ordered InAs₀.₁₂₅P₀.₁₂₅Sb₀.₇₅ (space group Imm2, no. 44) by SevenNet-l3i5 (machine-learned potential) => bulk modulus K 41 GPa
Ge6 Nb1 Ta2 (space group C222, no. 21) by PET-OMAD-S (machine-learned potential) => bulk modulus K 155 GPa
Co1 Fe14 Pd1 (space group Pm3̄m, no. 221) by EAM (force field) => bulk modulus K 176 GPa
ordered Mg₁.₅Zn₁.₅Ga₀.₅Al₁.₅O₆ (space group Cm, no. 8) by MACE-MPA-0 (machine-learned potential) => bulk modulus K 155 GPa
ordered Sc₀.₅In₀.₅N (space group I4₁/amd, no. 141) by DFT (PBEsol) => bulk modulus K 194 GPa
Au1 Pd2 Pt12 (space group C2/m, no. 12) by EAM (force field) => bulk modulus K 262 GPa
ordered Si₀.₅Sn₀.₃₇₅Ge₀.₁₂₅ (space group Pm3̄m, no. 221) by DFT (PBEsol) => bulk modulus K 79 GPa
ordered Na₀.₅Li₀.₅ScTe₂ (space group P4/mmm, no. 123) by PET-OMat-S (machine-learned potential) => bulk modulus K 46 GPa
TaMoN2 (space group P-3m1) by SevenNet-l3i5 (machine-learned potential) => bulk modulus K 237 GPa
Co3 Fe4 Ni1 (space group P4/mmm, no. 123) by EAM (force field) => bulk modulus K 171 GPa
Ca1 Mg5 O12 W2 (space group P1̄, no. 2) by MACE-MPA-0 (machine-learned potential) => bulk modulus K 130 GPa
As5 In6 Sb1 (space group P3m1, no. 156) by DFT (PBEsol) => bulk modulus K 52 GPa